| formula | space group | theory | remark | result |
|---|---|---|---|---|
| ThUC2 | R-3m | r2SCAN | - | bulk modulus B0 144 GPa |
| Bi8Te3 | R-3m | r²SCAN+D4 | without scattering by electrons; metallic, and in good metals electrons carry most of the heat; the lattice part leaves out scattering by electrons, so may be too high | isotropic average of the lattice thermal conductivity tensor at 300 K without isotopic disorder (phonon Boltzmann equation, r2SCAN meta-GGA) 1.49 W/m·K |